First-principles data

r²SCAN+rVV10 gives the band of the O-H stretch of weakly hydrogen-bonded OH bonded to Si (2 modes per cell) at the reacting site after the step O-H* + HfCl4 → O-HfCl3* + HCl on α-cristobalite SiO₂(101) surface with 4.9 single silanol groups per nm² (1.6 nm² per periodic cell) (remark: such values missed their lab check in r2SCAN+rVV10; the product may have lower forms) a harmonic wave number of the lowest-energy mode in the band of 3777 cm^-1 and a highest harmonic normal-mode frequency within the band of 3783 cm^-1.